Compound	Symmetry	System	Theory	Remark	Result
m-HfO<sub>2</sub>	-	copper in an interstitial position neighboring sulfur replacing oxygen, charge +2, spin 1/2, on the O site with 3 Hf at a mean 2.08 Å, about C1 symmetry, nucleus: O with 3 Hf at 2.08 to 2.10 Å, 4.67 Å from the atom with the most spin	PBEsol on HSE06 geometries	-	isotropic ¹⁷O hyperfine coupling a -5.63 MHz; axial ¹⁷O hyperfine coupling b (A∥ = a + 2b) -3.83 MHz; quadrupole coupling eQVzz/h of ¹⁷O -0.95 MHz; net spin on the atom (in its Voronoi cell) 0.025 electrons
TaC	Fm-3m	dissolved Os, element-rich limits at μ<sub>i</sub> = μ<sub>i</sub>(pure element) or where a vacancy formation energy reaches zero, other compounds neglected	r²SCAN	not checked against measurements	equilibrium activation energy of diffusion as an interstitial, from its most stable site (Ta-rich) 8.35 eV; equilibrium activation energy of diffusion as an interstitial, from its most stable site (C-rich) 8.98 eV
rhombohedral BaTiO<sub>3</sub>	-	calcium replacing titanium	HSE	the host's gap is unsure	transition level above valence band (0/-2) 0.94 eV; transition level below conduction band (0/-2) 3.22 eV
the reaction SiH2I2* → SiHI2* + H* on Si-terminated Mo3Si(110) precovered with 8.9 Si per nm²	-	1.35 nm² cell	rev-vdW-DF2	not checked against measurements; an adsorbed state may be short-lived	reaction energy (each species adsorbed separately) -0.95 eV
Q³ α-cristobalite SiO<sub>2</sub>(101) surface (4.9 SiOH nm⁻²)	-	loss peak (mostly the symmetric C-H stretch of CH3 bonded to Si) in the infrared difference spectrum (after less before, reacting groups only, field normal to the surface, 20 cm-1 line width) of the step O-SiMe3* + SiH2Cl2 → O-SiH2Cl* + SiMe3Cl (earlier: SiMe3(NMe2) binds at O-H and loses NMe2 as HNMe2), supercell cross-section 1.6 nm²	r²SCAN+rVV10	such values missed their lab check in r2SCAN+rVV10; the product may have lower forms	harmonic wavenumber 3010 cm-1
interstitial La in borosilicate glass at 4 B : 15 Si	-	charge state +1, averaged over cells	PBEsol on r²SCAN geometries	not checked against measurements; the glass is a bond-switching model; a lower path may be missing; an electronic state is unsure	barrier to migrate 10 Å from its lowest site 2.36 eV
ordered Hf<sub>0.5</sub>Zr<sub>0.5</sub>O<sub>2</sub>	P-1	rhodium replacing hafnium, ordered phase of the alloy	HSE	-	zero phonon line (electron capture at charge 0) 3.67 eV; relaxation energy (electron capture at charge 0) 0.83 eV; mean phonon energy (electron capture at charge 0) 72 meV; lower bound on the Huang Rhys factor (electron capture at charge 0) 11.5; classical barrier to nonradiative capture (electron capture at charge 0) 2.45 eV; emission peak if radiative (electron capture at charge 0) 2.84 eV
aqueous [Hf(C<sub>4</sub>H<sub>4</sub>O<sub>5</sub>)(H<sub>2</sub>O)<sub>5</sub>]²⁺ ion	-	dodecahedral, singlet, ligand bound by 1 alcohol O and 2 carboxyl O, protonated at carboxyl O; ligand, in any protonation state: L-malate	B3LYP-D4/C-PCM with no outer waters	-	bond length from Hf to the ligand's alcohol O 2.012 Å; shortest bond length from Hf to the ligand's carboxyl O 2.160 Å; longest bond length from Hf to the ligand's carboxyl O 2.296 Å; shortest bond length from Hf to water 2.234 Å; longest bond length from Hf to water 2.343 Å
β-ZrF<sub>4</sub> (-111) facet	-	ligand transfer F* + Zn(CH3)2 → CH3* + ZnF(CH3), which hands CH3 to a top Zr atom (originally bonded to 6 F), 1.80 nm^2 surface supercell	r²SCAN+rVV10	this method missed its lab check on barriers	activation barrier (from the adsorbed state) 0.63 eV; transition-state energy (relative to the separated reactants) 0.09 eV; reverse barrier (from the adsorbed products) 0.05 eV; overall barrier (largest rise from any state to a later one, desorption included) 1.87 eV
single Mn atom on freestanding 1T-SnS<sub>2</sub> monolayer with one S vacancy in the top S layer	-	activated state for permeation through the membrane	r²SCAN+rVV10	-	deformation energy of the sheet 4.22 eV
Ga-Zn-O in the amorphous phase (Ga:Zn at. ratio 5:1)	-	Ga atom (bonded to 5 O at 1.85 to 2.05 Å), defect-free quenched configuration #6	r²SCAN	such values missed their lab check; a learned potential made the glass	quadrupole coupling C_Q of ⁷¹Ga -14.6 MHz; field-gradient asymmetry η 0.61
β-Ga<sub>2</sub>O<sub>3</sub>	-	niobium replacing gallium, +1 charge state, spin-1/2, at the Ga site with 6 O neighbors at an average distance of 2.00 Å, near-Cs symmetry	DD-PBE0 on HSE06 geometries	-	net spin on all the Ga atoms 0.04 electrons; net spin on all the Nb atoms 0.79 electrons; net spin on all the O atoms 0.17 electrons
amorphous In-Ga oxide (In:Ga = 1:5)	-	In atom (bonded to 6 O; 3.57 Å from the defect) at interstitial H (charge -1; as H on metal; nearest metals Ga at 1.5 Å, Ga at 2.7 Å, Ga at 2.8 Å, Ga at 2.9 Å and Ga at 3.1 Å)	LAK on r²SCAN geometries	such values missed their lab check, which had only other elements; a learned potential made the glass; usually not the lowest form at this charge	quadrupole coupling C_Q of ¹¹⁵In 274 MHz
dissociation of adsorbed H<sub>2</sub>O into adsorbed OH and H on CH<sub>2</sub>CHCHCH<sub>2</sub>-precovered Mo(110) (1.8 CH<sub>2</sub>CHCHCH<sub>2</sub> per nm²)	-	cell cross-section 1.12 nm^2	harmonic transition-state theory on r²SCAN+rVV10//rev-vdW-DF2	the same calculation in rev-vdW-DF2 missed its lab check on clean surfaces' barriers; the layer has a lower arrangement that the search missed; any barrier to entering the layer is left out	log10 of the reaction probability per collision from the gas (300 °C, if the layer doesn't block it) 0.0
V substituting for Hf in amorphous Hf<sub>41</sub>Si<sub>11</sub>N<sub>48</sub>	-	avg. over sites	RPBE on r²SCAN geometries	not checked against measurements; a learned potential made the glass	substitution energy (against bulk V and bulk Hf) 1.67 eV
4H-SiC	P63mc	Al on Si's site next to Cl on C's site, 4H polytype, charge +1, spin 1/2, on the hexagonal site of C and the hexagonal site of Si, about Cs symmetry, nucleus: Si with 3 C at 1.83 Å, 1 Cl at 2.48 Å and 3 Si at 2.62 to 2.64 Å, with the most spin	r²SCAN on HSE06 geometries	the isotropic part lacks core polarization	isotropic ²⁹Si hyperfine coupling a -129 MHz; axial ²⁹Si hyperfine coupling b (A∥ = a + 2b) -43.7 MHz
bare wurtzite ZnO(10-10)	-	N atom (in FN; bonded to F, and to O of the surface) of reacted NF3 (split into FN (on O) and 2 × F (on Zn)), coverage 0.75 per nm²	r²SCAN ΔSCF on r²SCAN+rVV10 geometries	not checked against measurements; other products may be lower; functionals disagree widely	initial-state part of the N 1s shift (relative to N bonded to 3 F in gaseous NF3) -1.52 eV
pristine gold (100) surface	-	recoil ejection of Au from the surface, Au PKA (outermost, 8 Au–Au bonds to the surface), E<sub>PKA</sub> = 4.465 eV at 0° to the outward normal, 1.35 nm² cell, 0 K, 1 trajectory	r²SCAN molecular dynamics	-	gain in potential energy (at 24.9 fs) 0.32 eV; gain in potential energy (at 52.64 fs) 0.96 eV; gain in potential energy (at 83.38 fs) 1.67 eV; gain in potential energy (at 112.35 fs) 2.28 eV; gain in potential energy (at 154.35 fs) 3.00 eV; gain in potential energy (at 202.35 fs) 3.54 eV
pristine Ru(0001) slab	-	loss peak (mostly the C-H stretch of CH3 bonded to N; the higher in wavenumber of 2 such) in the infrared difference spectrum (after less before, reacting groups only, field normal to the surface, 20 cm-1 line width) of the step SiMe3* → SiMe2* + Me* (earlier: SiMe3(NMe2) dissociates at its bond to NMe2), supercell cross-section 1.0 nm²	r²SCAN+rVV10	not checked against measurements; the product may have lower forms	infrared intensity lost (per cell, as that of one line of the same height) 22 km/mol
interstitial H near the interfaces of the Si(001)/SiO<sub>2</sub>/ZrO<sub>2</sub> stack	-	lower Si(001)/a-SiO<sub>2</sub> interface 4, 0.3 Å into the SiO<sub>2</sub>, coordinated to 1 O at q = +1, to 1 Si at q = -1	HISS	one site in one model; one charge is only metastable; its depth differs with its charge; the same calculation in HSE06 missed its lab check	transition level above valence band of Si (+1/0) 1.64 eV; transition level above valence band of Si (0/-1) -0.21 eV
a-InGaZnO (In:Ga:Zn = 2:3:1)	-	O atom (bonded to 1 In, 2 Ga and 1 Zn at 1.88 to 2.54 Å), defect-free quenched configuration #7	HSE06 on r²SCAN geometries	such values missed their lab check; a learned potential made the glass	quadrupole coupling C_Q of ¹⁷O -2.18 MHz
non-crystalline La<sub>2</sub>Si<sub>2</sub>O<sub>7</sub>	-	reaction Si-O + H2S → Si-SH + H-O of one molecule with one Si-O bond, one site chosen for a low-lying TS, bond length 1.61 Å, attacked Si neighbors: 4 O, leaving O neighbors: 1 Si + 2 La, angles to the bond: 99°, 109°	r²SCAN on r²SCAN+rVV10 geometries	not checked against measurements; a learned potential made the glass; other bonds change too; the search is unsure in glasses with a metal	energy of the molecule beside the bond before it reacts (relative to the free gas and the empty glass) 1.47 eV
hydrogenated amorphous silicon, with 10% H (modelled as H12Si108)	-	one Xe atom	transition-state theory on r²SCAN on r²SCAN+rVV10 geometries	not checked against measurements; a learned potential made the glass; uncertain by an order of magnitude or more; a real film may be far more permeable; in some cells what the saddle joins is unconfirmed, or the barrier is only a lower bound for its path, or another electronic state may be lower, or a lower path may be missing, or one of the path's saddles is unconfirmed, so the barrier may be too low	log10 of the permeability in mol/(m s Pa) (dilute gas, 25 °C, median over 5 cells) -126.4; log10 of the permeability in mol/(m s Pa) (dilute gas, 200 °C, median over 5 cells) -85.1; log10 of the permeability in mol/(m s Pa) (dilute gas, 400 °C, median over 5 cells) -64.2
In-Zn-O in the amorphous phase (In:Zn at. ratio 5:1)	-	In atom (bonded to 6 O at 2.06 to 2.46 Å), defect-free quenched configuration #5	HSE06 on r²SCAN geometries	such values missed their lab check, which had only other elements; a learned potential made the glass	quadrupole coupling C_Q of ¹¹⁵In 178 MHz